Computed values

| formula | symmetry | case | theory | remark | result |
|---|---|---|---|---|---|
| TaWN2 | Cm | (010) surface, 7.6 Å film | DFT (PBEsol) | - | surface energy 1.60 J/m² |
| Cd8SeS3Te4 | P3m1, No. 156 | - | SevenNet-0 (machine-learned potential) | - | volume 31.6 Å³ per atom |
| CoNi2Si6 | I4/mmm | (100) surface, 3.8 Å film | DFT (PBE) | doubtful: it includes the strain energy of another functional's geometry | surface energy 1.39 J/m² |
| NbP | I41md | - | MACE-MPA-0 (machine-learned potential) | - | volume 15.5 Å³ per atom |